[r2SCAN+rVV10] amorphous Zn68Sn25Al7 oxide (remark: a learned potential made the glass): mass density = 5.820 g/cm3, modulus of elasticity in tension = 111 GPa, mean coordination of the cations = 4.72, average bond length = 2.007 Å, formation energy = -1.75 eV/atom
[DFT (r2SCAN)] 75.3TiO2-17.6Nb2O5-7.1WO3 glass (mol%) (remark: a learned potential made the glass): ε_s = 27.0
[DFT (r2SCAN)] Si0.66Al0.26Ba0.08O1.01N0.52 glass (remark: a learned potential made the glass): ε_s = 7.40
[r2SCAN with HSE06's shift] 85.7SnO2-9.1Ga2O3-5.1In2O3 glass (mol%) (remark: a learned potential made the glass): calculated band gap energy by the Tauc method = 2.37 eV, refractive index at 633 nm = 2.024
[DFT (r2SCAN)] amorphous Hf77La23 oxynitride with 5% N (remark: a learned potential made the glass): ε_s = 20.5
[r2SCAN+rVV10] 40Al2O3-13.8Ta2O5-26.2TiO2-20SiO2 glass (mol%) (remark: a learned potential made the glass): mass density = 4.345 g/cm3, modulus of elasticity in tension = 124 GPa, mean coordination of the cations = 4.86, average bond length = 1.845 Å, formation energy = -3.14 eV/atom
[r2SCAN+rVV10] Sr0.42Al0.32Hf0.26O0.981N0.293 glass (remark: a learned potential made the glass): mass density = 5.430 g/cm3, modulus of elasticity in tension = 92.8 GPa, mean coordination of the cations = 5.35, average bond length = 2.267 Å, formation energy = -2.89 eV/atom
[r2SCAN+rVV10] amorphous Al57Si35Na8 oxide (remark: a learned potential made the glass): mass density = 2.715 g/cm3, modulus of elasticity in tension = 100 GPa, mean coordination of the cations = 4.38, average bond length = 1.824 Å, formation energy = -3.06 eV/atom
[r2SCAN+rVV10] 38.2Ta2O5-27.9BaO-25TiO2-8.8Nb2O5 glass (mol%) (remark: a learned potential made the glass): mass density = 6.337 g/cm3, modulus of elasticity in tension = 78.6 GPa, mean coordination of the cations = 6.24, average bond length = 2.199 Å, formation energy = -3.14 eV/atom
[r2SCAN+rVV10] 41.5SnO2-18.9In2O3-32.7ZnO-6.9Ga2O3 glass (mol%) (remark: a learned potential made the glass): mass density = 6.396 g/cm3, modulus of elasticity in tension = 118 GPa, mean coordination of the cations = 5.29, average bond length = 2.067 Å, formation energy = -1.76 eV/atom
[r2SCAN+rVV10] 47.6SnO2-27.5ZnO-19WO3-5.8Ga2O3 glass (mol%) (remark: a learned potential made the glass): mass density = 6.433 g/cm3, modulus of elasticity in tension = 99.9 GPa, mean coordination of the cations = 5.31, average bond length = 2.001 Å, formation energy = -1.86 eV/atom
[hybrid DFT (HSE06)] amorphous Al66La23Si11 oxide (remark: a learned potential made the glass): calculated band gap including tail states = 5.27 eV
[hybrid DFT (HSE06)] 39.7Al2O3-41.3SiO2-19La2O3 glass (mol%) (remark: a learned potential made the glass): calculated band gap including tail states = 5.54 eV
[DFT (r2SCAN)] Fe44Co27Ta17Nb12 glass (remark: a learned potential made the glass): mass density = 10.26 g/cm3, average number of nearest neighbors per atom = 12.6, average bond length = 2.677 Å, formation energy = 0.0950 eV/atom
[DFT (r2SCAN)] amorphous Ge27As5Te68 (remark: a learned potential made the glass): ε_s = 27.6
[DFT (r2SCAN)] Hf0.65Zr0.26La0.09O0.917N0.692 glass (remark: a learned potential made the glass): ε_s = 28.6
[r2SCAN+rVV10] amorphous C64Si20N11H5 at 2.925 g/cm³ (remark: a learned potential made the glass): modulus of elasticity in tension = 341 GPa, average number of nearest neighbors per atom = 3.53, average bond length = 1.646 Å, formation energy = 0.222 eV/atom, P = 8.1 GPa
[DFT (r2SCAN)] amorphous Al35Si35K25Sr5 oxide (remark: a learned potential made the glass): ε_s = 6.83
[r2SCAN with HSE06's shift] amorphous Al69Si31 oxynitride with 21% N (remark: a learned potential made the glass): calculated band gap energy by the Tauc method = 5.33 eV, refractive index at 633 nm = 1.726
[a learned potential] As27Si19Ge14Te32.8Se7.2 glass: mass density = 4.519 g/cm3, number density = 32.68 atoms/nm³, average number of nearest neighbors per atom = 2.952
[r2SCAN+rVV10] 70ZnO-21SnO2-9HfO2 glass (mol%) (remark: a learned potential made the glass): mass density = 6.318 g/cm3, modulus of elasticity in tension = 102 GPa, mean coordination of the cations = 4.75, average bond length = 2.022 Å, formation energy = -1.86 eV/atom
[DFT (r2SCAN)] Fe58B34Hf8 glass (remark: a learned potential made the glass): mass density = 8.165 g/cm3, average number of nearest neighbors per atom = 11.6, average bond length = 2.431 Å, formation energy = -0.0999 eV/atom
[r2SCAN+rVV10] 77Nb2O5-23ZrO2 glass (mol%) (remark: a learned potential made the glass): mean coordination of the cations = 5.66, average bond length = 1.974 Å, formation energy = -2.93 eV/atom
[r2SCAN+rVV10] amorphous Ti54Sr46 oxide (remark: a learned potential made the glass): mass density = 4.186 g/cm3, modulus of elasticity in tension = 78.7 GPa, mean coordination of the cations = 6.12, average bond length = 2.278 Å, formation energy = -3.37 eV/atom
[r2SCAN+rVV10] amorphous Zn65Mg22Ga13 oxide (remark: a learned potential made the glass): mass density = 4.902 g/cm3, modulus of elasticity in tension = 95.7 GPa, mean coordination of the cations = 4.17, average bond length = 1.969 Å, formation energy = -1.88 eV/atom
[DFT (r2SCAN)] Co64Ta20Hf16 glass (remark: a learned potential made the glass): mass density = 12.42 g/cm3, average number of nearest neighbors per atom = 12.3, average bond length = 2.692 Å, formation energy = -0.0418 eV/atom
[r2SCAN+rVV10] 33.3In2O3-66.7SnO2 glass (mol%) (remark: a learned potential made the glass): mass density = 6.786 g/cm3, modulus of elasticity in tension = 115 GPa, mean coordination of the cations = 5.78, average bond length = 2.111 Å, formation energy = -1.77 eV/atom
[r2SCAN with HSE06's shift] Ga30S70 glass (remark: a learned potential made the glass): refractive index at 1550 nm = 2.168
[r2SCAN with HSE06's shift] amorphous As27Se68S5 (remark: a learned potential made the glass; this method failed a lab check: Tauc gap, between like materials): calculated band gap energy by the Tauc method = 1.56 eV
[r2SCAN+rVV10] 72.9Nb2O5-14Ga2O3-13.1SiO2 glass (mol%) (remark: a learned potential made the glass): mass density = 4.221 g/cm3, modulus of elasticity in tension = 70.4 GPa, mean coordination of the cations = 5.23, average bond length = 1.916 Å, formation energy = -2.74 eV/atom
[r2SCAN+rVV10] amorphous Sc44La31Zr19Al6 oxide (remark: a learned potential made the glass): mass density = 5.033 g/cm3, modulus of elasticity in tension = 108 GPa, mean coordination of the cations = 6.09, average bond length = 2.227 Å, formation energy = -3.72 eV/atom
[DFT (r2SCAN)] 85.7HfO2-14.3Nb2O5 glass (mol%) (remark: a learned potential made the glass): ε_s = 20.4